Calculated properties

Q: What does r2SCAN+rVV10 give for the etch step (*O)3SiBr + HCl(g) → (*O)3SiCl + HBr(g) (HCl replacing Br) on SiO2(101) surface in the α-cristobalite phase with a silanol number of 4.9 OH/nm² (single silanols) (periodic slab with a lateral area of 1.63 nm²) (remark: charges from the smooth valence density)?
A: The Bader charge on the reacting Si in the TS is 3.05 e, the Bader charge on the reacting Br in the TS is -0.43 e, the Bader charge on the reacting Cl in the TS is -0.54 e and the Bader charge on the reacting H in the TS is 0.35 e.

Task: estimate the r2SCAN+rVV10 result for the etch step (*N)2(*NH)Si(OH) + H2O(g) → (*N)2Si(OH)2···*NH2 (H2O adding across the Si-N back bond (to *NH)) on β-Si3N4(0001) with 6.0 NH2 and 6.0 NH per nm² (1.50 nm² cell) (remark: charges from the smooth valence density).
Answer: Bader charge on the reacting Si in the TS 3.10 e, Bader charge on the reacting N in the TS -1.90 e, Bader charge on the reacting O in the TS -1.40 e and Bader charge on the reacting H in the TS 0.56 e